Calculated properties

Na2Ta3S6 (space group No. 155) was studied in DFT-r2SCAN, where its D_calc equals 6.13 g/cm^3, its decomposition energy (negative if stable) equals 10 meV per atom, its cohesive energy per atom equals 5.33 eV/atom and its density of states at the Fermi level equals 0.30 per eV per atom.